First-principles data

hexagonal close-packed Ru, Co on a lattice site (CoRu), doped with 4.17% cobalt by GGA-PBE → lattice parameter a 2.711 Å, c 4.279 Å, mean dopant-site bond length (CN = 12) 2.666 Å, ΔV/V (per-atom volumes) -0.887 %